La3IrIn3Sn2 (space group P31m), neutral La vacancy, 27-atom cell by HSE → electronic DOS in a window of about ±0.4 eV centered on the Fermi energy 0.285 states/eV per atom
ScTaO4 (space group No. 4) by rSCAN → calculated widest band gap in the vicinity of the Fermi level 3.358 eV, calculated energy gap between occupied and unoccupied states 3.358 eV
(010)-oriented Ca2AuGe2 surface (space group No. 12), 6.6 Å slab by r²SCAN → nearest-neighbor distance averaged over all atoms 2.712 Å, separation of the film's two opposite outermost atomic planes 4.736 Å, shortest interatomic distance d_min 2.393 Å
post-perovskite MnGeO3, Ge_{Mn}[0] defect, 30-atom simulation cell, with respect to the elemental phases by r²SCAN-L (remark: not the ground state; doubtful: it includes the strain energy of another functional's geometry) → E_form 1.84 eV